1. α-cristobalite SiO2(101) surface with 4.9 single silanols/nm², etch step (*O)2SiF2 + PF3(g) → (*O)SiF3 + *OPF2 (PF3 breaking the Si-O back bond; once the site has reacted with 1 HF), 1.63 nm² cell: r2SCAN+rVV10 Si-F distance at the transition state (a bond that the reaction forms) 1.77 Å, O-P distance at the transition state (a bond that the reaction forms) 2.17 Å, F-P distance at the transition state (a bond that the reaction breaks) 2.02 Å, Si-O distance at the transition state (a bond that the reaction breaks) 1.79 Å
2. Si(100)-(2×1):Cl with one Cl on each dimer atom, etch step (*Si)2(*SiCl)Si• + IF5(g) → (*Si)2(*SiCl)SiF + IF4(g) (the dangling bond taking F from IF5), 1.18 nm² cell: r2SCAN+rVV10 Si-F distance at the transition state (a bond that the reaction forms) 2.38 Å, F-I distance at the transition state (a bond that the reaction breaks) 1.95 Å, lower bound on the transition state's imaginary frequency 281 cm-1